{"compound": "CuGaMg4", "space_group": "I422, #97", "system": "+2.4% biaxial strain in the (110) plane, other dimensions held", "method": "vdW-DF-cx", "remark": "doubtful", "E_strain [meV atom⁻¹]": 8.153}
{"compound": "AgCl6LaRb2", "space_group": "Fm-3m, #225", "system": "+0.75% biaxial strain in the (110) plane", "method": "PET-MAD-S 1.6 (machine-learned potential)", "E_strain [meV atom⁻¹]": 0.087, "average in-plane stress (σxx + σyy)/2 (tensile > 0) [GPa]": 0.128}
{"compound": "Cu2MgN4W", "space_group": "I-42m, #121", "system": "+3% uniaxial strain along [100], other dimensions held", "method": "PET-MAD-S 1.6 (machine-learned potential)", "E_strain [meV atom⁻¹]": 6.680, "axial stress under uniaxial loading (tensile positive) [GPa]": 5.910}
{"compound": "NpOSe", "space_group": "P4/nmm, #129", "system": "+1.6% uniaxial strain along [100]", "method": "MACE-MPA-0 (machine-learned potential)", "E_strain [meV atom⁻¹]": 1.698, "axial stress under uniaxial loading (tensile positive) [GPa]": 1.927}
{"compound": "4H-Ag", "space_group": "P63/mmc, #194", "system": "+1% uniaxial strain along [11-20]", "method": "MEAM (force field)", "E_strain [meV atom⁻¹]": 0.469, "axial stress under uniaxial loading (tensile positive) [GPa]": 0.866}
{"compound": "Li7Pt", "space_group": "Fm-3m, #225", "system": "+3% biaxial strain in the (001) plane, other dimensions held", "method": "DFT-PBEsol", "E_strain [meV atom⁻¹]": 3.807, "average in-plane stress (σxx + σyy)/2 (tensile > 0) [GPa]": 1.636}
{"compound": "S3W2", "space_group": "P21/m, #11", "system": "+1% biaxial strain in the (001) plane", "method": "PET-OMat-S (machine-learned potential)", "E_strain [meV atom⁻¹]": 1.975, "average in-plane stress (σxx + σyy)/2 (tensile > 0) [GPa]": 1.917}
{"compound": "Ti4CoCu8Al3", "space_group": "P4/mmm", "system": "+0.8% biaxial strain in the (001) plane", "method": "EAM (force field)", "remark": "doubtful: it relaxed to a cell whose proportions differ from the given one's by over 8%", "E_strain [meV atom⁻¹]": 0.176, "average in-plane stress (σxx + σyy)/2 (tensile > 0) [GPa]": 0.240}
{"compound": "D022 VPt3", "space_group": "I4/mmm", "system": "+2.4% biaxial strain in the (001) plane", "method": "MEAM (force field)", "E_strain [meV atom⁻¹]": 27.03, "average in-plane stress (σxx + σyy)/2 (tensile > 0) [GPa]": 13.48}
{"compound": "Cu2GaAlS4", "space_group": "I-4", "system": "+3% uniaxial strain along [110], other dimensions held", "method": "SevenNet-0+D3(BJ) (machine-learned potential)", "E_strain [meV atom⁻¹]": 6.226, "axial stress under uniaxial loading (tensile positive) [GPa]": 3.619}
{"compound": "ZrTiPd2Si2", "space_group": "R3m", "system": "+2.4% biaxial strain in the (11-20) plane, other dimensions held", "method": "PET-OMat-S (machine-learned potential)", "E_strain [meV atom⁻¹]": 19.37, "average in-plane stress (σxx + σyy)/2 (tensile > 0) [GPa]": 6.914}
{"compound": "As3LiO8", "space_group": "C2/m, #12", "system": "+3% biaxial strain in the (001) plane", "method": "CHGNet 0.3.0 (machine-learned potential)", "E_strain [meV atom⁻¹]": 10.73, "average in-plane stress (σxx + σyy)/2 (tensile > 0) [GPa]": 4.460}
{"compound": "bcc Fe", "system": "+2% biaxial strain in the (110) plane", "method": "DFT (LDA)", "remark": "doubtful", "E_strain [meV atom⁻¹]": 11.29}
{"compound": "C16H10ZnN4O2", "space_group": "P-1", "system": "+2.4% uniaxial strain along [100], other dimensions held", "method": "SevenNet-l3i5+D3(BJ) (machine-learned potential)", "E_strain [meV atom⁻¹]": 0.185, "axial stress under uniaxial loading (tensile positive) [GPa]": 0.242}
{"compound": "C3H6N8", "space_group": "P-1, #2", "system": "+1% biaxial strain in the (001) plane", "method": "r²SCAN+D4", "E_strain [meV atom⁻¹]": 0.223, "average in-plane stress (σxx + σyy)/2 (tensile > 0) [GPa]": 0.400}
{"compound": "C6H2B2Cl2Se4", "space_group": "P-1, #2", "system": "-1% biaxial strain in the (001) plane", "method": "rVV10", "E_strain [meV atom⁻¹]": 0.126, "average in-plane stress (σxx + σyy)/2 (tensile > 0) [GPa]": -0.115}
{"compound": "Co2Fe5Pd", "space_group": "I-4m2, #119", "system": "+1.5% biaxial strain in the (001) plane, other dimensions held", "method": "EAM (force field)", "E_strain [meV atom⁻¹]": 6.474, "average in-plane stress (σxx + σyy)/2 (tensile > 0) [GPa]": 5.651}
{"compound": "BN2Sc", "space_group": "C2/m, #12", "system": "+2% uniaxial strain along [100]", "method": "PET-OMat-S (machine-learned potential)", "E_strain [meV atom⁻¹]": 3.876, "axial stress under uniaxial loading (tensile positive) [GPa]": 6.551}
{"compound": "Cu2Ge12LaSr", "space_group": "I4/mmm, #139", "system": "-1% biaxial strain in the (100) plane", "method": "PET-OMat-S (machine-learned potential)", "E_strain [meV atom⁻¹]": 0.471, "average in-plane stress (σxx + σyy)/2 (tensile > 0) [GPa]": -0.337}
{"compound": "Ca2O4Sn", "space_group": "Pbam, #55", "system": "+3% biaxial strain in the (100) plane, other dimensions held", "method": "hybrid DFT (HSE06)", "remark": "doubtful: two programs disagree under PBEsol", "E_strain [meV atom⁻¹]": 20.81}
{"compound": "Ba5S6Sn", "space_group": "C2/m, #12", "system": "+3% biaxial strain in the (100) plane", "method": "DFT (r2SCAN)", "E_strain [meV atom⁻¹]": 11.60, "average in-plane stress (σxx + σyy)/2 (tensile > 0) [GPa]": 1.971}
{"compound": "Co2InMnN", "space_group": "P4/mmm, #123", "system": "+0.8% uniaxial strain along [001]", "method": "DFT-PBEsol", "E_strain [meV atom⁻¹]": 0.194, "axial stress under uniaxial loading (tensile positive) [GPa]": 1.322}
{"compound": "GaI4Na3", "space_group": "I4/mmm, #139", "system": "-3% uniaxial strain along [110]", "method": "DFT (r2SCAN)", "E_strain [meV atom⁻¹]": 2.206, "axial stress under uniaxial loading (tensile positive) [GPa]": -0.665}
{"compound": "P4S9", "space_group": "P21/c, #14", "system": "-2% uniaxial strain along [100]", "method": "PET-OMAD-S+D3(BJ) (machine-learned potential)", "E_strain [meV atom⁻¹]": 0.647, "axial stress under uniaxial loading (tensile positive) [GPa]": -0.437}